Si(100)-(2×1) with a monolayer of hydrogen (one H on every dimerized Si), reaction Si-H* + Zr(NEtMe)4 → Si-NEtMe* + ZrH(NEtMe)3 (ligand's swap with surface hydrogen), 1.18 nm² cell / r2SCAN+rVV10 (remark: crowded by its periodic images; the saddle covers only part of the step) / saddle-point distance R(Si···N) of the bond formed in the reaction 2.44 angstrom / saddle-point distance R(Zr···H) of the bond formed in the reaction 2.22 angstrom / saddle-point distance R(Si···H) of the bond broken in the reaction 1.51 angstrom / saddle-point distance R(Zr···N) of the bond broken in the reaction 2.19 angstrom